Computed values

| Formula | Space group | Functional | Saturation magnetization [T] |
|---|---|---|---|
| PuCs₂O₂F₄ | C2/m, no. 12 | r²SCAN | 0.13 |